{"compound": "first transition state in the aqueous cleavage of the In-N bond of InF2(H2O)-NHIn(OH)2(H2O) (a cluster model of InN) by H2O2 (keeping its O-O bond)", "system": "3 further explicit waters, etchant at 1 mol/L, a path on which the metal first binds the new group; at this point: In-O forms", "method": "ωB97M-V/SMD//B3LYP-D4", "Wiberg bond index (WBI) for the In-N bond to the departing group": 0.49, "partial charge on the central In from IAO population analysis [e]": 1.60, "q_IAO(leaving N) [e]": -1.00, "WBI of the forming In–O bond": 0.06}